r2SCAN meta-GGA gives MoFe2Ni9 (#123) a number of 4d electrons per molybdenum atom in filled states of 5.4, a DOS-weighted average of E − EF over occupied Mo 4d states of -3.67 eV, a number of 3d electrons per iron atom in filled states of 6.5, a DOS-weighted average of E − EF over occupied Fe 3d states of -3.93 eV, a number of 3d electrons per nickel atom in filled states of 8.8 and a DOS-weighted average of E − EF over occupied Ni 3d states of -2.47 eV.
r2SCAN meta-GGA predicts that α-LaB3O6 has a number of 5d electrons per lanthanum atom in filled states of 1.0, an occupied La 5d band centre relative to the VBM of -3.01 eV, a number of 4f electrons per lanthanum atom in filled states of 0.2, an occupied La 4f band centre relative to the VBM of -2.04 eV, a number of 2p electrons per boron atom in filled states of 1.1 and an occupied B 2p band centre relative to the VBM of -5.31 eV.
r2SCAN+U predicts that MnInO3 (#11) has a number of 3d electrons per manganese atom in filled states of 4.9, an occupied Mn 3d band centre relative to the VBM of -3.14 eV, a number of 5s electrons per indium atom in filled states of 0.6, an occupied In 5s band centre relative to the VBM of -5.20 eV, a number of 5p electrons per indium atom in filled states of 0.7 and an occupied In 5p band centre relative to the VBM of -3.58 eV.
r2SCAN meta-GGA gives Ca3AlAs3 (#62) a number of 3p electrons per aluminum atom in filled states of 2.0, a number of 4s electrons per arsenic atom in filled states of 1.7, an occupied As 4s band centre relative to the VBM of -10.12 eV, a number of 4p electrons per arsenic atom in filled states of 4.6 and an occupied As 4p band centre relative to the VBM of -1.82 eV.
r2SCAN meta-GGA gives Zr3Ru2Ag (#123) a number of 4d electrons per zirconium atom in filled states of 3.0, a DOS-weighted average of E − EF over occupied Zr 4d states of -2.56 eV, a number of 4d electrons per ruthenium atom in filled states of 7.4, a DOS-weighted average of E − EF over occupied Ru 4d states of -2.80 eV, a number of 4d electrons per silver atom in filled states of 9.7 and a DOS-weighted average of E − EF over occupied Ag 4d states of -5.44 eV.
r2SCAN meta-GGA predicts that BaLaZnRuO6 (P1) has a number of 3d electrons per zinc atom in filled states of 9.9, an occupied Zn 3d band centre relative to the VBM of -5.01 eV, a number of 4d electrons per ruthenium atom in filled states of 5.6, an occupied Ru 4d band centre relative to the VBM of -4.03 eV, a number of 2p electrons per oxygen atom in filled states of 5.0 and an occupied O 2p band centre relative to the VBM of -2.67 eV.
r2SCAN+rVV10 gives K3YBi2S6 (#12) a number of 3p electrons per sulfur atom in filled states of 4.9 and an occupied S 3p band centre relative to the VBM of -1.68 eV.
r2SCAN+U gives NaPuSn2Cl8 (#2) a number of 3p electrons per chlorine atom in filled states of 5.4 and an occupied Cl 3p band centre relative to the VBM of -2.63 eV.
r2SCAN meta-GGA predicts that LaAuIn6 (P4/mmm) has a number of 5d electrons per lanthanum atom in filled states of 1.9, a DOS-weighted average of E − EF over occupied La 5d states of -2.19 eV, a number of 4f electrons per lanthanum atom in filled states of 0.2, a DOS-weighted average of E − EF over occupied La 4f states of -1.00 eV, a number of 5d electrons per gold atom in filled states of 9.6 and a DOS-weighted average of E − EF over occupied Au 5d states of -5.36 eV.
r2SCAN+rVV10 gives C4H6F4O2 (#14) a number of 2p electrons per fluorine atom in filled states of 5.3 and an occupied F 2p band centre relative to the VBM of -4.63 eV.
r2SCAN meta-GGA gives Sr8Au3In4N5 (#71) a number of 5d electrons per gold atom in filled states of 9.3, a DOS-weighted average of E − EF over occupied Au 5d states of -5.17 eV, a number of 5s electrons per indium atom in filled states of 1.4, a DOS-weighted average of E − EF over occupied In 5s states of -4.87 eV, a number of 5p electrons per indium atom in filled states of 2.2 and a DOS-weighted average of E − EF over occupied In 5p states of -2.15 eV.
r2SCAN meta-GGA gives Sr2Cu4AlSi3 (#115) a number of 3d electrons per copper atom in filled states of 9.7, a DOS-weighted average of E − EF over occupied Cu 3d states of -3.52 eV, a number of 3p electrons per aluminum atom in filled states of 2.5, a DOS-weighted average of E − EF over occupied Al 3p states of -3.07 eV, a number of 3p electrons per silicon atom in filled states of 3.5 and a DOS-weighted average of E − EF over occupied Si 3p states of -2.75 eV.
r2SCAN meta-GGA gives Sc3Ru3Ga2B (#189) a number of 4p electrons per gallium atom in filled states of 2.4, a DOS-weighted average of E − EF over occupied Ga 4p states of -2.27 eV, a number of 2p electrons per boron atom in filled states of 2.5 and a DOS-weighted average of E − EF over occupied B 2p states of -3.51 eV.
r2SCAN meta-GGA gives Sr3Cu2Ga4 (C2/m) a number of 3d electrons per copper atom in filled states of 9.7, a DOS-weighted average of E − EF over occupied Cu 3d states of -3.16 eV, a number of 4s electrons per gallium atom in filled states of 1.4, a DOS-weighted average of E − EF over occupied Ga 4s states of -6.06 eV, a number of 4p electrons per gallium atom in filled states of 2.7 and a DOS-weighted average of E − EF over occupied Ga 4p states of -1.95 eV.
r2SCAN meta-GGA predicts that Ca2YPt4Ge3 (#115) has a number of 4p electrons per germanium atom in filled states of 3.1 and a DOS-weighted average of E − EF over occupied Ge 4p states of -3.66 eV.
r2SCAN+rVV10 gives C6H10O (#19) a number of 2p electrons per carbon atom in filled states of 2.9, an occupied C 2p band centre relative to the VBM of -4.63 eV, a number of 1s electrons per hydrogen atom in filled states of 0.7, an occupied H 1s band centre relative to the VBM of -4.78 eV, a number of 2p electrons per oxygen atom in filled states of 4.6 and an occupied O 2p band centre relative to the VBM of -3.35 eV.